First-principles data

r²SCAN predicts that Ca$_{4}$PtAu$_{2}$Cd in P4/mmm, No. 123 has a formation energy of -0.72 eV/atom.
r2SCAN+rVV10 gives thallous fluoride-I a ρ of 8.66 g/cc, a decomposition energy (negative if stable) of 19 meV/atom and an atomization energy per atom of 3.49 eV/atom. As measured, TlF (Pbcm) has a cohesive energy of 582 kJ/mol, or 3.02 eV per atom (heats of formation). As measured, TlF (orthorhombic, Pbcm) has a density of 8.36 g/cm³.
r²SCAN predicts that ZrMoGe in I4/mmm, No. 139 has an incompressibility of 165 GPa.
LDA gives Cu2Ni(CN)3 in Cmc21 (compare: elements) a V$_{0}$ (LDA) of 10.50 Å³/atom, an E$_{f}$ (LDA) of 0.431 eV/atom and a largest atomic magnetic moment in the local density approximation of 0.64 μB.
r2SCAN+rVV10 predicts that Cs2O in Pnma has a theoretical E$_{g}$ of 1.22 eV. Measurements on Cs2O (R-3m) find a band gap of 2.0 eV (n-type).
PBEsol+DMFT at 600 K with a fixed double counting predicts that Fe$_{2}$B$_{7}$ in C2/m, No. 12 (double counting: fixed, kelvin: 600) has a magnetic-ion contribution to the states at the poorer edge of the DMFT gap (0 if there is no gap or a wide band sets it) of 0.0 %.
r²SCAN gives Li$_{4}$CrN$_{3}$ in C2/m, No. 12 a magnetization M of 0.00 μB per atom.
r²SCAN gives BaCuFeSe3 in C2/m a mean atomic volume of 25.0 Å³/atom.
HSE06 gives Ca$_{2}$PbMoO$_{6}$ in Cmcm, No. 63 a theoretical minimum vertical gap between the valence and conduction bands of 2.92 eV.
r²SCAN predicts that NiBrCl in Pmn2$_{1}$, No. 31 has a maximum atomic magnetic moment μ$_{max}$ of 1.53 μB, a net magnetization of 0.00 T and an energy of the lowest non-ferromagnetic order relative to the ferromagnetic state of -78 meV per magnetic atom.
r²SCAN predicts that Li$_{2}$MnOsO$_{6}$ in R3, No. 146 has a mean atomic volume of 9.2 Å³/atom.
r2SCAN+U gives iron monoxide in P321, No. 150 a ρ of 5.88 g/cc. Experimentally, FeO (Fm-3m) has a density of 6 g/cm³ (300 K).